DFT results

compound & symmetry & method & remark & enthalpy of mixing ΔH$_{mix}$ from the F-43m end members TiPtGe and TiIrGe [meV per atom] \\
\hline
Ge$_2$IrPtTi$_2$ & P-4m2, No. 115 & rSCAN & doubtful: it includes the strain energy of another functional's geometry & -4.447 \\